Computed values

GdPd2In3 (No. 191) by MGGAC → average DOS within approximately ±0.2 eV of the Fermi level 0.416 states/eV per atom, spin polarization P close to the Fermi level -9.55 %, largest atomic spin magnetic moment 6.923 μB
In4AlN4Sb (No. 160), +2% biaxial strain in (0001), no Poisson relaxation by DFT-r2SCAN → average DOS within approximately ±0.2 eV of the Fermi level 0.144 states/eV per atom, strain energy 9.524 meV atom⁻¹, mean biaxial stress (tension positive) 4.330 GPa
Cr3Co (Pm-3n) by r2SCAN+SOC → average DOS within approximately ±0.2 eV of the Fermi level 0.873 states/eV per atom, largest atomic spin magnetic moment 1.429 μB, max. abs. orbital moment on a single atom 0.059 μB
CaFe2C2 (No. 139), at 6 gigapascals by DFT-PBEsol → average DOS within approximately ±0.2 eV of the Fermi level 0.561 states/eV per atom
SrAg4Ge3 (No. 123) by r2SCAN+D3(BJ) → average DOS within approximately ±0.2 eV of the Fermi level 0.343 states/eV per atom
TaV2C2 (No. 166), under biaxial strain of -0.8% in the (11-20) plane by DFT-r2SCAN → average DOS within approximately ±0.2 eV of the Fermi level 0.479 states/eV per atom, strain energy 2.503 meV atom⁻¹, mean biaxial stress (tension positive) -4.548 GPa
AgCu3S2 (No. 166) by optB88-vdW → average DOS within approximately ±0.2 eV of the Fermi level 0.146 states/eV per atom
SnGe2SeTe2 (No. 164) by DFT-PBEsol → average DOS within approximately ±0.2 eV of the Fermi level 0.029 states/eV per atom
UFe4Si4 (I4/m), +3.6% biaxial strain in the (001) plane by rev-vdW-DF2 (remark: not the ground state) → average DOS within approximately ±0.2 eV of the Fermi level 1.142 states/eV per atom, spin polarization P close to the Fermi level 57.05 %, largest atomic spin magnetic moment 2.193 μB
IrRu7 (No. 225), [110], [001] shear strain component = +2.25% by vdW-DF → average DOS within approximately ±0.2 eV of the Fermi level 1.025 states/eV per atom
FeTi2Si2 (No. 12), -3% biaxial strain in (001), no Poisson relaxation by DFT (LDA) → average DOS within approximately ±0.2 eV of the Fermi level 0.497 states/eV per atom, strain energy 36.82 meV atom⁻¹, mean biaxial stress (tension positive) -15.37 GPa
Rh4Cu2In2BC (No. 139) by r2SCAN+SOC → average DOS within approximately ±0.2 eV of the Fermi level 0.310 states/eV per atom
FePtNi3 (No. 44) by HSE03 → average DOS within approximately ±0.2 eV of the Fermi level 0.421 states/eV per atom, spin polarization P close to the Fermi level -49.49 %, largest atomic spin magnetic moment 3.418 μB
BaRhSO6 (No. 149) by AM05 → average DOS within approximately ±0.2 eV of the Fermi level 0.680 states/eV per atom, largest atomic spin magnetic moment 0.001 μB
Bi4As3Se (No. 6) by PBEsol+D3(BJ) → average DOS within approximately ±0.2 eV of the Fermi level 0.394 states/eV per atom
MoPd (R-3m) by DFT-HSE06 → average DOS within approximately ±0.2 eV of the Fermi level 0.757 states/eV per atom, average band velocity magnitude at EF 7.269 10⁵ m/s